Crystal	System	Theory	Remark	Energy of mixing from Sn2SSe and Sn2TeSe as such sheets [meV/atom]
Sn<sub>8</sub>Te<sub>3</sub>SSe<sub>4</sub>	freestanding sheet	PET-OMAD-S (machine-learned potential)	doubtful: the cell and its end members may not have kept one structure	-0.008